Calculated properties

Formula & Space group & Functional & Result & expt. \\
\hline
cuspidine (Ca$_4$Si$_2$O$_7$F$_2$) & - & HSE06 & high-frequency dielectric constant 2.56; optical refractive index 1.60; birefringence Δn 0.008; R (below E$_g$) 0.053; electronic polarizability 16.6 Å³ per formula unit & refractive index = 1.595 (cuspidine, at 589 nm, single listed index) \\
monoclinic GaWMoO$_6$ & Pc & r²SCAN+U and HSE06 & high-frequency dielectric constant 6.15; ε$_{ion}$ 19.8; optical refractive index 2.48; birefringence Δn 0.128; R (below E$_g$) 0.181; electronic polarizability 14.9 Å³ per formula unit & - \\
spinel CdFe$_2$O$_4$ & Fd$\bar{3}$m & r²SCAN+U and HSE06 & high-frequency dielectric constant 4.90; ε$_{ion}$ 11.4; optical refractive index 2.21; birefringence Δn 0.000; R (below E$_g$) 0.143; electronic polarizability 11.2 Å³ per formula unit & refractive index = 2.39 (at 589 nm) \\
CaMn2O4-type Mn$_3$O$_4$ & - & r²SCAN+U and HSE06 & high-frequency dielectric constant 5.70; ε$_{ion}$ 13.9; optical refractive index 2.39; birefringence Δn 0.155; R (below E$_g$) 0.168; electronic polarizability 10.4 Å³ per formula unit & Mn3O4 (I41/amd): refractive index = 2.46; Mn3O4 (hausmannite, I41/amd): size of the birefringence = 0.31 (at 589 nm, uniaxial negative) \\